Computed values

ThCr2Si2-type ScCo2Si2, r2SCAN structure by r2SCAN + Boltzmann transport with a constant relaxation time (remark: this method missed its lab check on Hall coefficients for a constant mean free path; a component's sign depends on the scattering that is assumed) -> ordinary low-field Hall coefficient R_H for B ∥ a at 295 K (negative for electrons) 5.26 ×10⁻¹⁰ m³/C, initial slope dρ_H/dB of the ordinary Hall resistivity at 295 K for B ∥ c (negative if electron-like) 3.69 ×10⁻¹⁰ m³/C, direction-averaged ordinary low-field Hall coefficient R_H at 295 K (negative for electrons) 4.74 ×10⁻¹⁰ m³/C
a-SiO2 slab with 4.1 surface OH per nm², reaction O-H* + Ru(tmm)(CO)3 → O-Ru(CO)3(tmm·H)* (Ru(tmm)(CO)3 = tricarbonyl(trimethylenemethane)ruthenium) at a full inhibitor layer of CF3COOH (bound by CF3COOH + OH* → C2O2F3* + H2O; 3.4 per nm²), 1.45 nm² cell, gas at 10 Pa by transition-state theory on rev-vdW-DF2//r2SCAN+rVV10 (remark: not checked against measurements; a higher saddle may lie on the way; from a constrained structure, not a true saddle; one patch of a glass that a learned potential made; the product can fall back, so it assumes a further step that takes 1 s; the slab has a lower form; with estimated vibrations) -> log₁₀ of the net reaction rate per surface site (s⁻¹) at 150 °C, side reactions ignored -29.3, log₁₀ of the net reaction rate per surface site (s⁻¹) at 250 °C, side reactions ignored -26.5, log₁₀ of the net reaction rate per surface site (s⁻¹) at 350 °C, side reactions ignored -24.5
decomposition of surface-bound HCHO to surface-bound HCO and H on Ir(111) with 3.9 coadsorbed CH per nm², 1.03 nm² cell by rev-vdW-DF2 (remark: this method missed its lab check on clean surfaces' barriers; any barrier to entering the layer is left out; the saddle is mainly another motion than the bond's breaking) -> apparent activation barrier, referenced to the gas-phase reactant -0.73 eV
alpha-alumina, yttrium on the aluminum site, net spin 1 μB at charge +1 and 0 μB at charge 0 by DD-r2SCAN (remark: such values missed their lab check) -> emission FWHM at 0 K for electron capture in charge state +1 0.80 eV
Ti solute atom at the [1-10]-axis Σ11 symmetric tilt CSL boundary on the (113) plane of fcc Cu, substituting for Cu 2.2 Å from the boundary plane, one solute atom per 0.85 nm² by r²SCAN (remark: this method missed its lab check) -> segregation energy ΔE_seg from a bulk Cu substitutional site (negative if bound) -0.07 eV
beta-silicon nitride, antisite nitrogen on the silicon sublattice, charge -2, spin 1/2, about C1 symmetry, nucleus: N with 1 N at 1.43 Å and 2 Si at 1.73 to 1.78 Å, 1.43 Å from the atom with the most spin by r2SCAN on HSE06 geometries -> ¹⁴N NQCC 4.20 MHz, N↑ − N↓ in the atom's Voronoi cell 0.066 electrons
polar Pca2₁ phase of ZrO2 with 3.12 cat.% Mg and compensating vacancies on 1.56% of O sites, (111) film at 0% biaxial strain, one quasi-random Zr31MgO63 cell, uniform polarization reversal through the tetragonal structure by r2SCAN+rVV10 (remark: not checked against measurements) -> ΔE_sw (switching barrier) 31.2 meV per formula unit, ΔE(reversed − initial), same dopant site occupancy 8.1 meV per formula unit, half the switched polarization along c 49.1 μC cm⁻², spontaneous polarisation normal to the film surface, P_s,⊥ 28.6 μC cm⁻²
unimolecular decomposition of RuF3Cl(g) to RuF3(g) and Cl(g) by PBE0-D3(BJ)//ωB97X-D3(BJ) (remark: not checked against measurements; a ground state's spin is unsure) -> BDE(0 K) 2.49 eV